Calculated properties

With DFT-r2SCAN, we obtain for the AlIn4AsSb4(010) surface (space group Imm2) (9.0 Å film) an electron affinity (EA) of 3.90 eV.
Calculations on a neutral Mo vacancy in a sheet of WMoS4 (24-atom cell) with SCAN+rVV10 yield an electron affinity (EA) of 5.69 eV.
Calculations on the ordered BaSe0.5Te0.5(010) surface (space group Pmmn) (13.5 Å film) with DFT-r2SCAN yield an electron affinity (EA) of 2.32 eV.
With DFT-PBEsol, we obtain for a nanosheet of ordered InSe0.75S0.25 (remark: doubtful) an electron affinity (EA) of 4.35 eV.
With vdW-DF-cx, we obtain for the Mg3N2(10-10) surface (space group P63/mmc) (9.0 Å film) an electron affinity (EA) of 3.14 eV.
With HISS+SOC, we obtain for the AlYN2(100) surface (space group Pna21) (11.9 Å film) an electron affinity (EA) of 1.32 eV.
Calculations on the AuYO2(10-10) surface (space group P63/mmc) (15.3 Å film) with DFT-r2SCAN yield an electron affinity (EA) of 2.61 eV.
With rVV10, we obtain for a sheet of CoSb2O3Br2 (space group P-1) (1 layer) (remark: not the ground state) an electron affinity (EA) of 4.54 eV.